Relaxed structures from a DFT study of interstitial B at the Si core of the Frank partial of vacancy type in SiC (P63mc)

They can include metastable forms and reference structures, such as a clean host or a free molecule. Learned potentials proposed many of the starting structures, and made any amorphous part.

The defect in the perfect supercell (BC384Si384, charge +3), relaxed in r2SCAN:
769
Lattice="15.992 -20.1532 0 15.992 20.1532 0 0 0 12.3107" pbc="T T T"
C 17.773 -15.727 0
C 10.66 -13.223 0
C 15.992 -13.222 0
C 21.322 -13.227 0.001
Si 14.215 -12.585 -0.001
Si 19.55 -12.588 -0.001
C 8.884 -10.7 0
C 14.215 -10.698 0
C 19.546 -10.698 0
Si 10.66 -10.073 0
Si 15.992 -10.07 0
Si 21.323 -10.075 0
C 10.661 -8.188 0
C 15.992 -8.186 0
C 21.323 -8.188 0
Si 7.11 -7.56 0
Si 12.438 -7.555 0
Si 17.768 -7.555 0
Si 23.098 -7.56 0
C 7.106 -5.663 0
C 12.437 -5.662 0
C 17.769 -5.662 0
C 23.1 -5.664 0
Si 10.662 -5.039 0
Si 15.991 -5.037 0
Si 21.319 -5.04 0
C 5.327 -3.151 0
C 10.66 -3.151 0
C 15.992 -3.15 0
C 21.323 -3.151 0
C 26.652 -3.155 -0.001
Si 8.887 -2.521 0
Si 14.215 -2.519 0
Si 19.542 -2.52 0
Si 24.864 -2.526 -0.001
C 3.525 -0.63 0.005
C 8.881 -0.626 0.001
C 14.214 -0.625 0
C 19.546 -0.626 0
Si 5.339 0.003 0.003
Si 10.664 -0.002 0
Si 15.992 -0.002 0
Si 21.317 -0.001 -0.001
C 5.325 1.886 0
C 10.659 1.886 0
C 15.992 1.886 0
C 21.322 1.886 0
C 26.65 1.89 -0.001
Si 7.114 2.521 0
Si 12.439 2.517 0
Si 17.767 2.517 0
Si 23.092 2.521 -0.001
C 7.106 4.413 0
C 12.437 4.412 0
C 17.769 4.411 0
C 23.1 4.413 0
Si 10.662 5.035 0
Si 15.991 5.033 0
Si 21.319 5.037 0
Si 26.643 5.051 -0.001
C 10.661 6.924 0
C 15.992 6.923 0
C 21.323 6.925 0
Si 14.215 7.55 0
Si 8.885 7.555 0
Si 19.545 7.552 0
Si 24.872 7.562 0
C 8.883 9.45 0
C 14.215 9.447 0
C 19.547 9.448 0
Si 10.66 10.067 0
Si 15.993 10.062 -0.001
Si 21.323 10.071 0
C 10.659 11.96 0
C 15.993 11.958 -0.001
C 21.323 11.963 0
Si 14.216 17.522 0.002
C 30.294 -0.639 0.151
Si 15.104 -17.607 1.539
C 15.104 -15.735 1.539
Si 13.322 -15.098 1.539
Si 18.665 -15.097 1.539
C 13.327 -13.222 1.539
C 18.658 -13.22 1.539
Si 11.546 -12.588 1.539
Si 16.883 -12.585 1.539
C 11.55 -10.699 1.539
C 16.88 -10.697 1.539
C 22.21 -10.701 1.539
Si 7.996 -10.077 1.539
Si 13.326 -10.071 1.539
Si 18.658 -10.072 1.539
C 7.996 -8.188 1.539
C 13.326 -8.187 1.539
C 18.657 -8.187 1.539
C 23.987 -8.19 1.539
Si 9.774 -7.557 1.539
Si 15.103 -7.554 1.539
Si 20.433 -7.557 1.539
Si 25.761 -7.567 1.539
C 9.772 -5.663 1.539
C 15.103 -5.662 1.539
C 20.434 -5.663 1.539
C 25.764 -5.667 1.539
Si 7.998 -5.042 1.539
Si 13.327 -5.038 1.539
Si 18.655 -5.038 1.539
Si 23.982 -5.045 1.539
C 7.993 -3.151 1.539
C 13.326 -3.15 1.539
C 18.658 -3.15 1.539
C 23.988 -3.152 1.539
C 29.308 -3.18 1.539
C 2.665 -3.15 1.539
Si 6.223 -2.524 1.539
Si 11.551 -2.52 1.539
Si 16.879 -2.519 1.539
Si 22.204 -2.521 1.539
Si 27.521 -2.545 1.539
B 31.092 -0.741 1.539
C 0.707 -0.641 1.539
C 6.212 -0.627 1.539
C 11.548 -0.625 1.539
C 16.88 -0.625 1.539
C 22.21 -0.626 1.539
C 27.495 -0.637 1.539
Si 2.71 0.024 1.539
Si 8.001 -0.001 1.539
Si 13.328 -0.002 1.539
Si 18.655 -0.002 1.539
Si 23.974 0.001 1.539
Si 29.142 0.107 1.539
C 2.643 1.885 1.539
C 7.993 1.886 1.539
C 13.326 1.886 1.539
C 18.657 1.886 1.539
C 23.986 1.887 1.539
C 29.303 1.925 1.539
Si 4.456 2.524 1.539
Si 9.776 2.518 1.539
Si 15.103 2.516 1.539
Si 20.43 2.518 1.539
Si 25.749 2.53 1.539
C 4.438 4.411 1.539
C 9.771 4.412 1.539
C 15.103 4.411 1.539
C 20.434 4.412 1.539
C 25.765 4.417 1.539
Si 7.999 5.038 1.539
Si 13.327 5.033 1.539
Si 18.655 5.034 1.539
Si 23.981 5.042 1.539
C 7.995 6.925 1.539
C 13.326 6.923 1.539
C 18.658 6.923 1.539
C 23.988 6.927 1.539
Si 16.88 7.55 1.539
Si 6.221 7.559 1.539
Si 11.55 7.551 1.539
Si 22.209 7.557 1.539
C 11.549 9.448 1.539
C 16.881 9.447 1.539
C 22.211 9.451 1.539
Si 7.995 10.073 1.539
Si 13.326 10.063 1.539
Si 18.659 10.064 1.539
C 13.325 11.958 1.539
C 18.659 11.958 1.539
Si 15.104 12.571 1.539
Si 20.438 12.586 1.539
C 15.104 14.478 1.539
C 20.434 14.489 1.539
Si 13.316 15.065 1.539
Si 18.662 15.086 1.539
Si 16.88 17.522 1.539
C 30.294 -0.639 2.927
C 16.001 -18.228 3.091
Si 17.792 -17.599 3.091
C 17.773 -15.727 3.078
Si 15.996 -15.097 3.081
C 10.66 -13.223 3.078
C 15.992 -13.222 3.078
C 21.322 -13.227 3.077
Si 14.215 -12.585 3.078
Si 19.55 -12.588 3.079
C 8.884 -10.7 3.078
C 14.215 -10.698 3.078
C 19.546 -10.698 3.078
Si 10.66 -10.073 3.078
Si 15.992 -10.07 3.078
Si 21.323 -10.075 3.078
C 10.661 -8.188 3.078
C 15.992 -8.186 3.078
C 21.323 -8.188 3.078
Si 7.11 -7.56 3.078
Si 12.438 -7.555 3.078
Si 17.768 -7.555 3.078
Si 23.098 -7.56 3.078
C 7.106 -5.663 3.078
C 12.437 -5.662 3.078
C 17.769 -5.662 3.078
C 23.1 -5.664 3.078
Si 26.645 -5.055 3.079
Si 5.335 -5.046 3.079
Si 10.662 -5.039 3.078
Si 15.991 -5.037 3.078
Si 21.319 -5.04 3.078
C 5.326 -3.151 3.077
C 10.66 -3.151 3.077
C 15.992 -3.15 3.078
C 21.323 -3.151 3.078
C 26.652 -3.155 3.079
Si 3.56 -2.532 3.085
Si 8.887 -2.521 3.078
Si 14.215 -2.519 3.078
Si 19.542 -2.52 3.078
Si 24.864 -2.526 3.079
C 3.525 -0.63 3.072
C 8.881 -0.626 3.077
C 14.214 -0.625 3.078
C 19.546 -0.626 3.078
C 24.868 -0.628 3.081
Si 5.339 0.003 3.074
Si 10.664 -0.002 3.077
Si 15.992 -0.002 3.078
Si 21.317 -0.001 3.079
Si 26.616 0.009 3.09
C 5.325 1.886 3.078
C 10.659 1.886 3.077
C 15.992 1.886 3.078
C 21.322 1.886 3.078
C 26.65 1.89 3.078
Si 7.114 2.521 3.078
Si 12.439 2.517 3.078
Si 17.767 2.517 3.078
Si 23.092 2.521 3.079
Si 28.406 2.553 3.089
C 7.106 4.413 3.078
C 12.437 4.412 3.078
C 17.769 4.411 3.078
C 23.1 4.413 3.078
C 28.429 4.426 3.081
Si 5.336 5.042 3.079
Si 10.662 5.035 3.078
Si 15.991 5.033 3.078
Si 21.319 5.037 3.078
Si 26.643 5.051 3.079
C 10.661 6.924 3.078
C 15.992 6.923 3.078
C 21.323 6.925 3.078
Si 14.215 7.55 3.078
Si 8.885 7.555 3.078
Si 19.545 7.552 3.078
Si 24.872 7.562 3.078
C 8.883 9.45 3.078
C 14.215 9.447 3.078
C 19.547 9.448 3.078
Si 10.66 10.067 3.078
Si 15.993 10.062 3.078
Si 21.323 10.071 3.078
C 10.659 11.96 3.078
C 15.993 11.958 3.079
C 21.323 11.963 3.078
Si 12.434 12.576 3.08
Si 17.774 12.575 3.079
C 12.435 14.479 3.081
C 17.774 14.478 3.079
Si 15.998 15.064 3.086
C 15.997 16.973 3.087
Si 14.216 17.522 3.076
Si 0.088 0.106 3.224
Si 15.106 -17.598 4.638
C 15.103 -15.726 4.619
Si 13.324 -15.096 4.62
Si 18.666 -15.1 4.621
C 13.326 -13.221 4.617
C 18.658 -13.222 4.617
Si 11.547 -12.588 4.617
Si 16.883 -12.585 4.618
C 11.55 -10.699 4.617
C 16.881 -10.698 4.616
C 22.211 -10.701 4.616
Si 7.996 -10.078 4.617
Si 13.326 -10.071 4.617
Si 18.658 -10.072 4.617
C 7.996 -8.189 4.617
C 13.326 -8.187 4.617
C 18.657 -8.187 4.617
C 23.987 -8.19 4.617
Si 9.774 -7.557 4.617
Si 15.103 -7.554 4.617
Si 20.433 -7.557 4.617
Si 25.762 -7.565 4.617
C 9.772 -5.663 4.616
C 15.103 -5.662 4.616
C 20.434 -5.662 4.617
C 25.764 -5.665 4.618
Si 7.999 -5.042 4.617
Si 13.326 -5.038 4.616
Si 18.655 -5.038 4.617
Si 23.983 -5.044 4.617
C 2.667 -3.156 4.618
C 7.994 -3.151 4.616
C 13.326 -3.15 4.616
C 18.658 -3.15 4.617
C 23.989 -3.153 4.618
C 29.32 -3.149 4.618
Si 6.224 -2.524 4.617
Si 11.551 -2.52 4.616
Si 16.879 -2.519 4.617
Si 22.205 -2.521 4.617
Si 27.532 -2.532 4.615
C 6.21 -0.627 4.613
C 11.548 -0.625 4.616
C 16.881 -0.625 4.617
C 22.211 -0.626 4.618
C 27.562 -0.63 4.596
Si 2.696 0.01 4.637
Si 7.999 -0.001 4.614
Si 13.327 -0.002 4.616
Si 18.655 -0.002 4.617
Si 23.976 0.001 4.62
Si 29.299 0.022 4.647
C 2.668 1.891 4.62
C 7.993 1.886 4.616
C 13.325 1.886 4.616
C 18.657 1.886 4.617
C 23.987 1.887 4.617
C 29.332 1.884 4.598
Si 4.455 2.528 4.621
Si 9.776 2.518 4.616
Si 15.103 2.517 4.617
Si 20.43 2.518 4.617
Si 25.752 2.527 4.62
C 4.443 4.416 4.618
C 9.772 4.412 4.616
C 15.103 4.411 4.617
C 20.435 4.412 4.617
C 25.765 4.415 4.617
Si 7.999 5.038 4.617
Si 13.327 5.033 4.617
Si 18.655 5.034 4.617
Si 23.982 5.041 4.617
C 7.995 6.925 4.616
C 13.326 6.923 4.617
C 18.658 6.923 4.617
C 23.988 6.926 4.617
Si 16.88 7.55 4.617
Si 6.222 7.559 4.617
Si 11.55 7.552 4.617
Si 22.209 7.556 4.617
C 11.549 9.449 4.617
C 16.881 9.447 4.617
C 22.212 9.451 4.617
Si 7.996 10.073 4.617
Si 13.326 10.063 4.617
Si 18.659 10.066 4.617
C 13.326 11.958 4.618
C 18.659 11.959 4.618
Si 15.103 12.574 4.62
Si 20.438 12.587 4.617
C 15.103 14.478 4.621
C 20.436 14.487 4.617
Si 13.326 15.085 4.618
Si 18.665 15.097 4.62
Si 16.893 17.607 4.63
C 0.912 -0.637 4.654
C 30.219 -0.629 6.136
C 15.996 -18.262 6.157
Si 17.779 -17.62 6.161
C 17.77 -15.734 6.155
Si 15.998 -15.098 6.16
C 10.663 -13.228 6.155
C 15.993 -13.221 6.156
C 21.323 -13.225 6.155
Si 14.215 -12.586 6.157
Si 19.55 -12.588 6.156
C 8.885 -10.702 6.155
C 14.215 -10.698 6.156
C 19.546 -10.698 6.155
Si 10.661 -10.074 6.156
Si 15.992 -10.071 6.156
Si 21.323 -10.075 6.155
C 10.661 -8.188 6.155
C 15.992 -8.186 6.155
C 21.323 -8.188 6.155
Si 7.11 -7.561 6.156
Si 12.438 -7.555 6.155
Si 17.768 -7.554 6.155
Si 23.098 -7.56 6.156
C 7.108 -5.665 6.155
C 12.438 -5.662 6.155
C 17.769 -5.662 6.155
C 23.1 -5.664 6.156
Si 5.336 -5.046 6.157
Si 10.662 -5.039 6.155
Si 15.991 -5.037 6.155
Si 21.32 -5.04 6.156
Si 26.649 -5.047 6.155
C 5.331 -3.154 6.155
C 10.66 -3.151 6.155
C 15.991 -3.15 6.155
C 21.324 -3.151 6.156
C 26.658 -3.151 6.154
Si 3.565 -2.527 6.159
Si 8.887 -2.521 6.155
Si 14.214 -2.519 6.155
Si 19.543 -2.52 6.156
Si 24.872 -2.524 6.155
C 3.561 -0.628 6.16
C 8.881 -0.626 6.154
C 14.214 -0.625 6.155
C 19.547 -0.626 6.156
C 24.887 -0.627 6.151
Si 0.008 0.011 6.181
Si 5.344 0.002 6.159
Si 10.663 -0.002 6.154
Si 15.991 -0.002 6.155
Si 21.319 -0.001 6.157
Si 26.651 0.003 6.159
C 5.332 1.888 6.156
C 10.66 1.886 6.155
C 15.991 1.886 6.155
C 21.323 1.886 6.156
C 26.658 1.885 6.153
Si 7.115 2.522 6.156
Si 12.439 2.517 6.155
Si 17.767 2.517 6.155
Si 23.093 2.521 6.157
Si 28.423 2.525 6.161
C 7.108 4.414 6.156
C 12.437 4.412 6.155
C 17.769 4.411 6.155
C 23.1 4.413 6.156
C 28.434 4.41 6.153
Si 5.337 5.044 6.157
Si 10.663 5.035 6.155
Si 15.991 5.033 6.155
Si 21.319 5.037 6.156
Si 26.649 5.043 6.155
C 10.661 6.924 6.155
C 15.992 6.923 6.155
C 21.323 6.924 6.155
Si 8.886 7.556 6.155
Si 14.215 7.55 6.156
Si 19.545 7.552 6.156
Si 24.874 7.559 6.155
C 14.215 9.448 6.156
C 19.547 9.448 6.156
C 8.884 9.451 6.155
Si 10.661 10.07 6.155
Si 15.993 10.064 6.156
Si 21.324 10.071 6.156
C 10.661 11.963 6.156
C 15.993 11.958 6.156
C 21.324 11.962 6.156
Si 12.436 12.584 6.156
Si 17.771 12.582 6.156
C 12.439 14.49 6.156
C 17.77 14.485 6.156
Si 15.996 15.094 6.159
C 15.993 16.996 6.156
Si 14.223 17.619 6.16
Si 15.106 -17.619 7.694
C 15.106 -15.735 7.694
Si 13.328 -15.107 7.694
Si 18.665 -15.104 7.694
C 13.327 -13.227 7.694
C 18.658 -13.223 7.694
Si 11.548 -12.591 7.694
Si 16.884 -12.585 7.694
C 11.55 -10.701 7.694
C 16.881 -10.697 7.694
C 22.211 -10.7 7.694
Si 7.996 -10.078 7.694
Si 13.326 -10.071 7.694
Si 18.658 -10.072 7.694
C 7.997 -8.19 7.694
C 13.326 -8.187 7.694
C 18.657 -8.187 7.694
C 23.988 -8.189 7.694
Si 9.774 -7.558 7.694
Si 15.103 -7.554 7.694
Si 20.433 -7.557 7.694
Si 25.763 -7.563 7.694
C 9.773 -5.663 7.694
C 15.103 -5.662 7.694
C 20.434 -5.663 7.694
C 25.767 -5.663 7.694
Si 8 -5.042 7.694
Si 13.326 -5.038 7.694
Si 18.655 -5.038 7.694
Si 23.984 -5.043 7.694
C 2.667 -3.154 7.694
C 7.996 -3.152 7.694
C 13.325 -3.15 7.694
C 18.657 -3.151 7.694
C 23.992 -3.151 7.694
C 29.323 -3.15 7.694
Si 6.227 -2.523 7.694
Si 11.55 -2.52 7.694
Si 16.879 -2.519 7.694
Si 22.208 -2.521 7.694
Si 27.54 -2.526 7.694
C 0.893 -0.629 7.694
C 6.222 -0.627 7.694
C 11.547 -0.625 7.694
C 16.88 -0.625 7.694
C 22.218 -0.626 7.694
C 27.55 -0.627 7.694
Si 2.678 0.004 7.694
Si 8.003 -0.001 7.694
Si 13.326 -0.002 7.694
Si 18.655 -0.002 7.694
Si 23.989 0 7.694
Si 29.31 0.005 7.694
C 2.668 1.888 7.694
C 7.996 1.887 7.694
C 13.325 1.886 7.694
C 18.657 1.886 7.694
C 23.992 1.886 7.694
C 29.325 1.885 7.694
Si 4.452 2.526 7.694
Si 9.777 2.519 7.694
Si 15.103 2.516 7.694
Si 20.43 2.518 7.694
Si 25.759 2.523 7.694
C 4.443 4.415 7.694
C 9.773 4.413 7.694
C 15.103 4.411 7.694
C 20.434 4.412 7.694
C 25.768 4.412 7.694
Si 8 5.039 7.694
Si 13.326 5.033 7.694
Si 18.655 5.034 7.694
Si 23.984 5.04 7.694
C 7.996 6.926 7.694
C 13.326 6.923 7.694
C 18.658 6.923 7.694
C 23.989 6.925 7.694
Si 6.222 7.56 7.694
Si 11.55 7.552 7.694
Si 16.88 7.55 7.694
Si 22.21 7.556 7.694
C 11.55 9.45 7.694
C 16.882 9.447 7.694
C 22.212 9.45 7.694
Si 7.996 10.074 7.694
Si 13.326 10.066 7.694
Si 18.659 10.067 7.694
C 13.327 11.962 7.694
C 18.659 11.96 7.694
Si 15.104 12.581 7.694
Si 20.437 12.588 7.694
C 15.104 14.485 7.694
C 20.435 14.487 7.694
Si 13.329 15.102 7.694
Si 18.664 15.102 7.694
Si 16.89 17.622 7.694
C 15.996 -18.262 9.231
Si 17.779 -17.62 9.227
C 17.77 -15.734 9.233
Si 15.998 -15.098 9.229
C 10.663 -13.228 9.233
C 15.993 -13.221 9.232
C 21.323 -13.225 9.233
Si 14.215 -12.586 9.232
Si 19.55 -12.588 9.232
C 8.885 -10.702 9.233
C 14.215 -10.698 9.232
C 19.546 -10.698 9.233
Si 10.661 -10.074 9.233
Si 15.992 -10.071 9.233
Si 21.323 -10.075 9.233
C 10.661 -8.188 9.233
C 15.992 -8.187 9.233
C 21.323 -8.188 9.233
Si 7.11 -7.561 9.233
Si 12.438 -7.555 9.233
Si 17.768 -7.554 9.233
Si 23.098 -7.56 9.233
C 7.108 -5.665 9.233
C 12.438 -5.662 9.233
C 17.769 -5.662 9.233
C 23.1 -5.664 9.232
Si 5.336 -5.046 9.232
Si 10.662 -5.039 9.233
Si 15.991 -5.037 9.233
Si 21.32 -5.04 9.233
Si 26.649 -5.047 9.233
C 5.331 -3.154 9.233
C 10.66 -3.151 9.233
C 15.991 -3.15 9.233
C 21.324 -3.151 9.232
C 26.658 -3.151 9.234
Si 3.565 -2.527 9.229
Si 8.887 -2.521 9.233
Si 14.214 -2.519 9.233
Si 19.543 -2.52 9.232
Si 24.872 -2.524 9.233
C 3.561 -0.628 9.228
C 8.881 -0.626 9.235
C 14.214 -0.625 9.233
C 19.547 -0.626 9.232
C 24.887 -0.627 9.238
Si 0.008 0.011 9.207
Si 5.344 0.002 9.229
Si 10.663 -0.002 9.234
Si 15.991 -0.002 9.233
Si 21.319 -0.001 9.231
Si 26.651 0.003 9.23
C 5.332 1.888 9.232
C 10.66 1.886 9.233
C 15.991 1.886 9.233
C 21.323 1.886 9.232
C 26.658 1.885 9.236
Si 7.115 2.522 9.232
Si 12.439 2.517 9.233
Si 17.767 2.517 9.233
Si 23.093 2.521 9.232
Si 28.423 2.525 9.227
C 7.108 4.414 9.233
C 12.437 4.412 9.233
C 17.769 4.411 9.233
C 23.1 4.413 9.232
C 28.434 4.41 9.236
Si 5.337 5.044 9.231
Si 10.663 5.035 9.233
Si 15.991 5.033 9.233
Si 21.319 5.037 9.233
Si 26.649 5.043 9.233
C 10.661 6.924 9.233
C 15.992 6.923 9.233
C 21.323 6.924 9.233
Si 8.886 7.556 9.233
Si 14.215 7.55 9.233
Si 19.545 7.552 9.233
Si 24.874 7.559 9.233
C 14.215 9.448 9.232
C 19.547 9.448 9.232
C 8.884 9.451 9.233
Si 10.661 10.07 9.233
Si 15.993 10.064 9.232
Si 21.324 10.071 9.233
C 10.661 11.963 9.233
C 15.993 11.958 9.232
C 21.324 11.962 9.233
Si 12.436 12.584 9.232
Si 17.771 12.582 9.232
C 12.439 14.49 9.232
C 17.77 14.485 9.232
Si 15.996 15.094 9.229
C 15.993 16.996 9.232
Si 14.222 17.619 9.228
C 30.219 -0.629 9.252
C 0.912 -0.638 10.734
Si 29.299 0.022 10.742
Si 15.106 -17.598 10.75
C 15.103 -15.726 10.769
Si 13.324 -15.096 10.769
Si 18.666 -15.1 10.767
C 13.327 -13.221 10.771
C 18.658 -13.221 10.771
Si 11.547 -12.588 10.771
Si 16.883 -12.585 10.771
C 11.55 -10.699 10.772
C 16.881 -10.698 10.772
C 22.211 -10.701 10.772
Si 7.996 -10.078 10.772
Si 13.326 -10.071 10.771
Si 18.658 -10.072 10.771
C 7.996 -8.189 10.772
C 13.326 -8.187 10.772
C 18.657 -8.187 10.772
C 23.987 -8.19 10.772
Si 9.774 -7.557 10.772
Si 15.103 -7.554 10.772
Si 20.433 -7.557 10.772
Si 25.762 -7.565 10.771
C 9.772 -5.663 10.772
C 15.103 -5.662 10.772
C 20.434 -5.663 10.772
C 25.764 -5.665 10.771
Si 7.999 -5.042 10.771
Si 13.326 -5.038 10.772
Si 18.655 -5.038 10.772
Si 23.983 -5.044 10.771
C 2.667 -3.156 10.771
C 7.994 -3.151 10.772
C 13.326 -3.15 10.772
C 18.658 -3.15 10.771
C 23.989 -3.153 10.771
C 29.32 -3.149 10.77
Si 6.224 -2.524 10.771
Si 11.551 -2.52 10.772
Si 16.879 -2.519 10.772
Si 22.205 -2.521 10.771
Si 27.532 -2.532 10.774
C 6.21 -0.627 10.775
C 11.548 -0.625 10.772
C 16.881 -0.625 10.771
C 22.211 -0.626 10.77
C 27.562 -0.63 10.793
Si 2.696 0.01 10.752
Si 7.999 -0.001 10.774
Si 13.327 -0.002 10.772
Si 18.655 -0.002 10.771
Si 23.976 0.001 10.768
C 2.668 1.891 10.769
C 7.993 1.886 10.772
C 13.325 1.886 10.772
C 18.657 1.886 10.771
C 23.987 1.887 10.771
C 29.332 1.884 10.79
Si 4.455 2.528 10.767
Si 9.776 2.518 10.772
Si 15.103 2.517 10.772
Si 20.43 2.518 10.771
Si 25.752 2.527 10.768
C 4.443 4.416 10.771
C 9.772 4.412 10.772
C 15.103 4.411 10.772
C 20.435 4.412 10.771
C 25.765 4.415 10.771
Si 7.999 5.038 10.771
Si 13.327 5.033 10.772
Si 18.655 5.034 10.772
Si 23.982 5.041 10.771
C 7.995 6.925 10.772
C 13.326 6.923 10.772
C 18.658 6.923 10.772
C 23.988 6.926 10.772
Si 16.88 7.55 10.771
Si 6.222 7.559 10.772
Si 11.55 7.552 10.772
Si 22.209 7.556 10.772
C 11.549 9.449 10.772
C 16.881 9.447 10.771
C 22.212 9.451 10.772
Si 7.996 10.073 10.772
Si 13.326 10.063 10.771
Si 18.659 10.066 10.771
C 13.326 11.958 10.771
C 18.659 11.959 10.771
Si 15.103 12.574 10.769
Si 20.438 12.587 10.771
C 15.103 14.478 10.768
C 20.436 14.487 10.771
Si 13.326 15.085 10.771
Si 18.665 15.097 10.768
Si 16.893 17.607 10.758
Si 0.088 0.106 12.164
C 16.001 -18.228 12.297
Si 17.792 -17.599 12.298
Si 15.996 -15.097 12.308
Si 26.645 -5.055 12.309
Si 5.335 -5.046 12.309
Si 3.56 -2.532 12.304
C 24.868 -0.628 12.308
Si 26.616 0.009 12.298
Si 28.405 2.553 12.3
C 28.429 4.426 12.308
Si 5.336 5.042 12.309
Si 12.434 12.576 12.308
Si 17.774 12.575 12.309
C 12.435 14.479 12.307
C 17.774 14.478 12.309
Si 15.998 15.064 12.303
C 15.997 16.973 12.301
